crystal & functional & highest Γ-point phonon frequency of the simulation cell [1/cm] \\
\hline
gray antimony (Sb) & GGA-PBE & 146.5 \\